Calculated properties

Measurements on Al2O3 (phase not stated) find a band gap of 8.8 eV. With HSE06@PBE, we obtain for Al2O3 in R3m a computed largest Eg near the Fermi energy of 5.711 eV and a computed gap between the highest occupied and lowest unoccupied levels of 5.711 eV.